formula, symmetry, system, functional, remark, result
hydrogen-terminated silicon (110) with one hydrogen atom on each outermost silicon atom, -, "surface Si atom (bonded to 2 Si, and to 2 F of the adsorbate; 1.1 Å above the adsorbate-free surface's top heavy atom) beside reacted F2 (split into 2 × F (on Si)), coverage 0.80 per nm²", r2SCAN on r2SCAN+rVV10 geometries, other products may be lower, "Bader effective charge of silicon in the ground state 1.45 e; QTAIM charge of Si in the presence of the core hole, including the hole's charge 0.94 e"
α-quartz silicon(IV) oxide, #154, "Hᵢ-Ge_Si associate, charge +1, atom: Si with 4 O at 1.58 to 1.73 Å, 2.3 Å from the defect", r2SCAN, -, ground-state partial charge on silicon from Bader analysis 3.25 e; Bader charge difference Δq of Si (defective minus pristine crystal) -0.01 e
bare β-Si3N4(0001), -, "surface Si atom (bonded to H and 3 N; 0.2 Å below the adsorbate-free surface's top heavy atom) beside reacted EtSH (split into C2H5S (on N and Si) and H (on Si)), coverage 0.67 per nm²", r2SCAN on r2SCAN+rVV10 geometries, "the surface is metastable, as it has a lower form; other products may be lower", "Bader effective charge of silicon in the ground state 2.95 e; QTAIM charge of Si in the presence of the core hole, including the hole's charge 2.65 e"
clean Rh(111), -, "Si atom (in SiH; bonded to H, and to 3 Rh of the surface) of reacted SiH3 (split into SiH (on Rh) and 2 × H (on Rh)), coverage 1.01 per nm²", r2SCAN on r2SCAN+rVV10 geometries, other products may be lower, "Bader effective charge of silicon in the ground state 1.65 e; QTAIM charge of Si in the presence of the core hole, including the hole's charge 0.45 e; increase in the adsorbate's Bader electron population with the core hole (an overestimate of the charge transfer) 1.86"
"bare NiSi(010), in the setting Pnma, whose b is the shortest axis", -, "surface Si atom (bonded to 6 Ni, and to Zr of the adsorbate; 1.4 Å below the adsorbate-free surface's top heavy atom) beside intact adsorbed ZrCl4, coverage 0.89 per nm²", r2SCAN on r2SCAN+rVV10 geometries, "the thin slab distorts; the surface is metastable, as it has a lower form; a bond of the surface opens", "Bader effective charge of silicon in the ground state 0.20 e; QTAIM charge of Si in the presence of the core hole, including the hole's charge -0.51 e"
Ir(111) with one fcc-bound O atom per four top-layer Ir atoms (2×2 periodicity), -, "Si atom (in SiH; bonded to H, and to O and 3 Ir of the surface; one of 2 alike) of reacted Si2H6 (split into HOSi (with O from the slab, on Ir), 4 × H (on Ir) and SiH (on Ir and O)), coverage 0.98 per nm²", r2SCAN on r2SCAN+rVV10 geometries, other products may be lower, "Bader effective charge of silicon in the ground state 2.42 e; QTAIM charge of Si in the presence of the core hole, including the hole's charge 1.38 e; increase in the adsorbate's Bader electron population with the core hole (an overestimate of the charge transfer) 1.74"
clean Cu(111), -, "Si atom (bonded to O and 3 C) of intact adsorbed SiMe3(OMe), coverage 1.14 per nm²", r2SCAN on r2SCAN+rVV10 geometries, the hole is probably overscreened in this small cell, "QTAIM charge of Si in the presence of the core hole, including the hole's charge 2.20 e; increase in the adsorbate's Bader electron population with the core hole (an overestimate of the charge transfer) 0.31"
4H-carborundum, -, "B_Si-B_Si associate, 4H polytype, charge 0, on the Si site with 4 C at 1.89 to 1.90 Å", r2SCAN, -, Bader atomic charge at a single Si site (distance to defect centre: 3.2 Å) 2.73 e; Bader atomic charge at a single Si site (distance to defect centre: 3.4 Å) 2.73 e; Bader atomic charge at a single C site (distance to defect centre: 3.5 Å) -2.24 e; Bader atomic charge at a single Si site (distance to defect centre: 3.8 Å) 2.70 e; Bader atomic charge at a single Si site (distance to defect centre: 3.9 Å) 2.72 e; Bader atomic charge at a single C site (distance to defect centre: 3.9 Å) -2.71 e
clean (100) surface of TiN, -, "Si atom (bonded to 3 C and Cl) of intact adsorbed SiMe3Cl, coverage 0.86 per nm²", r2SCAN on r2SCAN+rVV10 geometries, "at best metastable, as a reacted form is lower", Bader effective charge of silicon in the ground state 2.80 e
RuAl, Pm-3m, Si on Al's site, r2SCAN, -, Si Bader charge 0.58 e; local magnetic moment on Si 0.0 μ_B; Ω_rel -2.4 Å3; d_min(Si-Ru) 2.53 Å; d_min(Si-Al) 3.02 Å
sinoite (disilicon dinitride oxide), -, "Hᵢ-P_Si associate, charge 0", r2SCAN, -, Bader atomic charge at a single Si site (distance to defect centre: 2.9 Å) 3.12 e; average partial charge from Bader analysis of 2 silicon atoms 3.3 Å away from the defect center 3.13 e; Bader atomic charge at a single O site (distance to defect centre: 3.4 Å) -1.64 e; average partial charge from Bader analysis of 2 nitrogen atoms 3.4 Å away from the defect center -2.31 e; average partial charge from Bader analysis of 2 silicon atoms 3.7 Å away from the defect center 3.12 e; Bader atomic charge at a single N site (distance to defect centre: 4.1 Å) -2.30 e
"CoSi₂(111) (bare, Si-Co-Si termination)", -, "surface Si atom (bonded to 3 Co and 3 Si, and to O of the adsorbate; 0.1 Å below the adsorbate-free surface's top heavy atom) beside intact adsorbed iPrOH, coverage 0.91 per nm²", r2SCAN on r2SCAN+rVV10 geometries, -, "Bader effective charge of silicon in the ground state 0.89 e; QTAIM charge of Si in the presence of the core hole, including the hole's charge 0.06 e"
TaN (tantalum(III) nitride), #187, "vacancy-mediated migration of Si, on Ta's site, paired with a vacancy of Ta", r2SCAN, a structure wasn't relaxed in its final electronic state, Bader atomic charge of silicon in the transition-state configuration 1.13 e; μ(Si) at the transition state 0.0 μ_B; relaxation volume at the saddle point -1.0 Å3; minimum Si-N distance at the transition state 1.96 Å
MoN (molybdenum mononitride), #62, "diffusion of interstitial Si, axes b < c < a", r2SCAN, -, Bader charge on Si in the most stable configuration 2.19 e; Si magnetic moment in the lowest-energy configuration 0.0 μ_B; relaxation volume in the lowest-energy state 14.1 Å3; nearest silicon-nitrogen separation in the lowest-energy state 1.78 Å
Ru(0001)-(2×2) with 0.25 ML of O in hcp sites, -, "Si atom (in C3H9Si; bonded to 3 C, and to O of the surface) of reacted SiHMe3 (split into C3H9Si (on O) and H (on Ru)), coverage 0.99 per nm²", r2SCAN on r2SCAN+rVV10 geometries, other products may be lower, "Bader effective charge of silicon in the ground state 2.88 e; QTAIM charge of Si in the presence of the core hole, including the hole's charge 2.21 e; increase in the adsorbate's Bader electron population with the core hole (an overestimate of the charge transfer) 0.38"